First-principles data

3C-SiC (F-43m), interstitial Li, charge +1; DFT (PBEsol); on-site force constant of Li (in any direction): 14.1 eV/Å²
rutile SnO2 (P42/mnm, No. 136), lithium replacing tin (Li_Sn), net charge -3 e; HSE06 hybrid DFT; on-site force constant of Li (softest direction): 2.0 eV/Å²; on-site force constant of Li (intermediate direction): 2.5 eV/Å²; on-site force constant of Li (stiffest direction): 3.8 eV/Å²
cubic C (Fd-3m, No. 227), lithium interstitial (Li_i), net charge -1 e; DFT (PBEsol) (remark: from a small supercell, whose images affect the defect strongly); on-site force constant of Li (softest direction): 18.5 eV/Å²; on-site force constant of Li (intermediate direction): 20.3 eV/Å²; on-site force constant of Li (stiffest direction): 36.1 eV/Å²
beta-Si3N4, lithium interstitial (Li_i), net charge +1 e; HSE06 hybrid DFT (remark: rough, as an atom is too loosely held to be harmonic); on-site force constant of Li (softest direction): 0.6 eV/Å²; on-site force constant of Li (intermediate direction): 2.1 eV/Å²; on-site force constant of Li (stiffest direction): 2.1 eV/Å²
rhombohedral ZnInGaO4 (R3m, No. 160), lithium interstitial (Li_i), ordered approximant, net defect charge +1 e; r2SCAN meta-GGA; on-site force constant of Li (softest direction): 4.0 eV/Å²; on-site force constant of Li (intermediate direction): 5.0 eV/Å²; on-site force constant of Li (stiffest direction): 5.0 eV/Å²
diamond cubic Si (Fd-3m), interstitial Li, charge +1; r2SCAN meta-GGA; on-site force constant of Li (in any direction): 4.2 eV/Å²
cubic MgO (Fm-3m, No. 225), lithium interstitial (Li_i), net charge +1 e; HSE06 hybrid DFT; on-site force constant of Li (in any direction): 14.4 eV/Å²